DFT results

compound & space group & functional & bulk modulus [GPa] \\
\hline
LaO$_2$ & C2/m & DFT (r2SCAN) & 79 \\